Computed values

We ran PET-OMAD-S (machine-learned potential) on Y2ZnSb4 (space group P-4m2) and found that its formation energy from the elements is -0.72 eV atom⁻¹. When LaSr4 (space group R-3m) is calculated with DFT-PBEsol, the elastic stiffness coefficient c33 is 39.07 GPa, the elastic stiffness coefficient c44 is 8.31 GPa, the Poisson's ratio from the Hill-averaged bulk and shear moduli is 0.243, the isotropic aggregate VP is 2.869 km/s, the isotropic aggregate VS is 1.671 km/s and the elastic Debye temperature θD is 153.3 K. When ScPdNiIn (space group F-43m) is calculated with DFT-r2SCAN, the formation energy from the elements is -0.65 eV atom⁻¹. When SnTe (space group Pnma) (at a pressure of 4 GPa) is calculated with MS1, the electronic DOS in a window of about ±0.2 eV centered on the Fermi energy is 0.071 states/eV per atom.